Computed values

According to CHGNet 0.3.0 (machine-learned potential), a two-dimensional crystal of InSb₃SeS₂Te₃ has a mixing enthalpy ΔH_mix with respect to InSb₃Se₃Te₃ and InSb₃S₃Te₃ in the same 2D structure of 0.764 meV atom⁻¹.